Calculated properties

- an O vacancy with added H near the interface of amorphous ZrO2 on amorphous Al2O3, 0.1 Å into the amorphous Al2O3 from interface 1: HSE06 (remark: one site in one model; includes a wider rearrangement of the stack; a lower structure may be missing; the passivant doesn't stay bonded at the defect; its depth differs with its charge; not checked against measurements) binding energy relative to interstitial H 4.7 Å into amorphous Al2O3, bound positive, Fermi level at the amorphous ZrO2 valence band edge 0.34 eV